{"formula": "Th2COTe", "sg": "I-4m2", "xc": "r2SCAN+rVV10", "bulk modulus K [GPa]": 82}